1. ZnTe (F-43m), vacancy of Zn next to a vacancy of Zn, in its lowest form at each charge: HSE06 hybrid DFT (remark: the pair may not be bound; an unsure charge correction; not checked against measurements) pressure coefficient of the transition level's height above the valence band (-3/-4) 17 meV/GPa, pressure coefficient of the transition level's depth below the conduction band (-3/-4) 93 meV/GPa